Calculations on V_O in C16H6O8Pb2 in C2/m (crystallographic position 8j, x/a = 0.12, y/b = 0.13, z/c = 0.33) with HSE yield a (2+/+) level relative to the valence band maximum of 0.57 eV, a (2+/+) level's depth below the conduction band minimum of 2.68 eV, a (+/0) level relative to the valence band maximum of 1.27 eV, a (+/0) level's depth below the conduction band minimum of 1.98 eV, a (0/-) level relative to the valence band maximum of 3.02 eV and a (0/-) level's depth below the conduction band minimum of 0.23 eV.

With r²SCAN, we obtain for the C_Si-C_Si complex in c-silicon a (0/-) level relative to the valence band maximum of 0.33 eV and a (-/2-) level relative to the valence band maximum of 0.73 eV.

With PBE0, we obtain for the Si_Al-C_O complex in α-alumina in R-3c (remark: the host may rearrange around C_O–Si_Al(+7); C_O–Si_Al(+7) may not be converged; C_O–Si_Al(+5) has rearranged away from the named sites; C_O–Si_Al(+5) may not be converged; the host may rearrange around C_O–Si_Al(+5)) a (7+/5+) level relative to the valence band maximum of 0.95 eV.

Calculations on Zr_Y in yttrium fluoride in P-3c1 with HSE yield a (+/0) level relative to the valence band maximum of 7.12 eV, a (+/0) level's depth below the conduction band minimum of 2.90 eV, a (0/-) level relative to the valence band maximum of 8.52 eV, a (0/-) level's depth below the conduction band minimum of 1.50 eV, a (-/2-) level relative to the valence band maximum of 8.91 eV and a (-/2-) level's depth below the conduction band minimum of 1.11 eV.

Calculations on Ba_Cs in CsTa3O6(SeO3)2 in P-3m1 with HSE yield a (+/0) level relative to the valence band maximum of 4.13 eV and a (+/0) level's depth below the conduction band minimum of 0.01 eV.

Calculations on Se on Br's site in ZrNBr in R-3m with r²SCAN+rVV10 with HSE06 band edges (remark: further charges may be stable) yield a (0/-) level relative to the valence band maximum of 0.69 eV and a (0/-) level's depth below the conduction band minimum of 1.68 eV.

Calculations on V_S in Cd4Se3S in Pmn21 with HSE (remark: further charges may be stable) yield a (2+/0) level relative to the valence band maximum of 1.07 eV and a (2+/0) level's depth below the conduction band minimum of 0.65 eV.

With HSE, we obtain for S vacancy in In2Se2S in C2/m (remark: further charges may be stable; The perfect crystal gains by a distortion that a defect or a carrier set off in another calculation, so it is probably unstable at 0 K, and these numbers are for the undistorted form) a (2+/0) level relative to the valence band maximum of 1.06 eV and a (2+/0) level's depth below the conduction band minimum of 0.93 eV.